Calculated properties

| Compound | Symmetry | Theory | Result |
|---|---|---|---|
| Zr₂Ir₂SbAs | Pm, #6 | DFT (r2SCAN) | mean Bader atomic volume of zirconium 14.1 Å^3; mean Bader atomic volume of iridium 24.0 Å^3; mean Bader atomic volume of antimony 23.5 Å^3; mean Bader atomic volume of arsenic 21.3 Å^3 |
| SrNiGeN | P4/nmm | DFT (r2SCAN) | formation energy -0.66 eV/atom |